Calculated properties

## Mn2FeAl3 (P4/mmm), (110) surface, 6.0 Å film
PBEsol results
surface formation energy: 2.27 J m-2

## trigonal ordered HfSSe$_{0.25}$Te$_{0.75}$ (P3m1, #156), Y$_{\mathrm{Hf}}$ center (next to 3 S and 3 Se), 1-in-12 replacement
MS1 results
electronic DOS in a window of about ±0.4 eV centered on the Fermi energy: 0.205 states/eV per atom